Simulation summary

| formula | symmetry | case | measured | theory | remark | result |
|---|---|---|---|---|---|---|
| Ca2BiNbO6 | C2/m | - | - | MACE-MPA-0 (machine-learned potential) | without LO-TO splitting | highest zone-center phonon frequency 691 cm-1 |
| Fe3Cd2Si | R-3m | +2.4% biaxial strain in the (0001) plane, other dimensions held | - | SevenNet-0 (machine-learned potential) | - | energy relative to the unstrained cell 11.44 meV/atom; mean in-plane stress, positive in tension 4.946 GPa |
| Ta2VC3 | P-3m1 | - | - | DFT (PBEsol) | - | bulk modulus 331 GPa |
| SnNiSb | F-43m | - | - | MACE-MPA-0 (machine-learned potential) | - | bulk modulus 81 GPa |
| Ga2CdTe4 | R-3m | - | - | r²SCAN+D3(BJ) | - | density of states within about 0.2 eV of the Fermi level 0.121 states/eV per atom |
| B3 AlP | - | -0.8% biaxial strain in the (111) plane | unstrained AlP (F-43m): band gap 2.5 eV (300 K) | MGGAC | - | calculated band gap 2.32 eV |
| SrPbBr2Cl2 | P-4m2 | - | - | DFT (PBEsol) | doubtful | mean electronic relative permittivity 4.193; long-wavelength refractive index (mean over directions) 2.048; birefringence (extraordinary less ordinary index) -0.052 |
| Zn2ScY | P4/mmm | - | - | PET-MAD-S 1.6 (machine-learned potential) | - | elastic constant C44 44.21 GPa; Poisson's ratio (Hill average) 0.268; longitudinal speed of sound in a polycrystal 4.684 km/s; transverse speed of sound in a polycrystal 2.638 km/s; elastic Debye temperature 319.0 K |
| AlB3N3P | R3m | - | - | r2SCAN meta-GGA | without LO-TO splitting | highest zone-center phonon frequency 1158 cm-1 |
| GaIrFeHf | F-43m | - | - | HSE06 hybrid DFT | - | formation energy -0.53 eV/atom |
| NaK2I3 | Immm | - | - | TASK | - | hole mass (harmonic mean over directions) 1.550 m_e |
| Ba2SrRuSe6 | I4/m | - | - | optB86b-vdW | - | calculated band gap 0.00 eV |
| Hf3Ba4O10 | I4/mmm | at 8 GPa | - | r²SCAN+D3(BJ) | without LO-TO splitting | highest zone-center phonon frequency 770 cm-1 |
| AlIn2ScN4 | Cmmm | - | - | DFT (PBEsol) | - | bulk modulus 203 GPa |
| HgSr2O3 | I4/mmm | - | - | r2SCAN meta-GGA | - | hole mass (harmonic mean over directions) 0.745 m_e |
| Cs2KIrO6 | Fm-3m | - | - | DFT (PBEsol) | - | lowest optical phonon at the zone centre (negative if imaginary) 61.90 cm⁻¹ |